Computed values

With r²SCAN+rVV10, we obtain for Ba3Sr3Sb2N2 (P63/mmc, hexagonal) (remark: has imaginary modes) a phonon cutoff frequency of 420 cm-1.

Calculations on Ti2VO6 (Pnnm, orthorhombic) with r²SCAN+U yield a phonon cutoff frequency of 823 cm-1, a mean vibrational frequency of 396 cm-1, a Debye temp. (from avg. phonon frequency) of 760 K, a widest phononic band gap of 25 cm-1, a zero-point energy (ZPE) of 73.6 meV/atom and a mass-specific isochoric heat capacity at 298 K of 0.677 J/(g K).

Calculations on Ba3Rh2RuO9 (R3m, rhombohedral) with r2SCAN (remark: has imaginary modes; may be too low, without LO-TO splitting) yield a phonon cutoff frequency of 686 cm-1.

With r²SCAN+U, we obtain for La2Co2O5 (Pnma, orthorhombic) a phonon cutoff frequency of 629 cm-1, a mean vibrational frequency of 274 cm-1, a Debye temp. (from avg. phonon frequency) of 526 K, a widest phononic band gap of 31 cm-1, a zero-point energy (ZPE) of 50.9 meV/atom and a mass-specific isochoric heat capacity at 298 K of 0.398 J/(g K).

Calculations on Sr2AuP (P21/m) with r²SCAN+rVV10 yield a phonon cutoff frequency of 251 cm-1, a highest LO phonon frequency at Γ of 251 cm-1, a mean vibrational frequency of 117 cm-1, a Debye temp. (from avg. phonon frequency) of 225 K, a widest phononic band gap of 6 cm-1 and a zero-point energy (ZPE) of 21.8 meV/atom.

With r2SCAN, we obtain for Ba2Zn(BO3)2 (R-3m, rhombohedral) a phonon cutoff frequency of 1323 cm-1, a highest LO phonon frequency at Γ of 1323 cm-1, a mean vibrational frequency of 436 cm-1, a Debye temp. (from avg. phonon frequency) of 837 K, a widest phononic band gap of 233 cm-1 and a zero-point energy (ZPE) of 81.2 meV/atom.

Calculations on Na6Mg(SO4)4 (P21/c) with r2SCAN yield a phonon cutoff frequency of 1228 cm-1, a highest LO phonon frequency at Γ of 1228 cm-1, a mean vibrational frequency of 453 cm-1, a Debye temp. (from avg. phonon frequency) of 870 K, a widest phononic band gap of 346 cm-1 and a zero-point energy (ZPE) of 84.3 meV/atom.

Calculations on Ga2TeSe2 (I41md, tetragonal) with r²SCAN+rVV10 yield a phonon cutoff frequency of 295 cm-1, a highest LO phonon frequency at Γ of 295 cm-1, a mean vibrational frequency of 151 cm-1, a Debye temp. (from avg. phonon frequency) of 289 K, a widest phononic band gap of 9 cm-1 and a zero-point energy (ZPE) of 28.0 meV/atom.

With r²SCAN+rVV10, we obtain for CaMg2Sb2 (P-3m1, trigonal) a phonon cutoff frequency of 293 cm-1, a highest LO phonon frequency at Γ of 265 cm-1, a mean vibrational frequency of 159 cm-1, a Debye temp. (from avg. phonon frequency) of 306 K, a widest phononic band gap of 7 cm-1 and a zero-point energy (ZPE) of 29.6 meV/atom.

With r²SCAN+rVV10, we obtain for C6H12N6O10Zn (P-1) a phonon cutoff frequency of 3649 cm-1, a highest LO phonon frequency at Γ of 3649 cm-1, a mean vibrational frequency of 994 cm-1, a Debye temp. (from avg. phonon frequency) of 1906 K, a widest phononic band gap of 1498 cm-1 and a zero-point energy (ZPE) of 184.8 meV/atom.

Calculations on HgCdTe2 (I-42d, tetragonal) with r²SCAN+rVV10 yield a phonon cutoff frequency of 160 cm-1, a highest LO phonon frequency at Γ of 160 cm-1, a mean vibrational frequency of 92 cm-1, a Debye temp. (from avg. phonon frequency) of 177 K, a widest phononic band gap of 14 cm-1 and a zero-point energy (ZPE) of 17.2 meV/atom.

Calculations on Ba3Ir2H12 (P-3m1, trigonal) with r2SCAN yield a phonon cutoff frequency of 2059 cm-1, a mean vibrational frequency of 812 cm-1, a Debye temp. (from avg. phonon frequency) of 1558 K, a widest phononic band gap of 680 cm-1, a zero-point energy (ZPE) of 151.0 meV/atom and a mass-specific isochoric heat capacity at 298 K of 0.251 J/(g K).